| formula | space group | method | remark | computed band gap Eg [eV] |
|---|---|---|---|---|
| ErBO3 | R-3c | DFT-HSE06 | 4f levels left out | 7.2 |